Computed values

WC gives the (11-20) surface plane of BaPdCuGa [R3m] (film thickness 6.6 Å) (remark: doubtful: it includes the strain energy of another functional's geometry) a specific surface energy of 0.87 J/m2.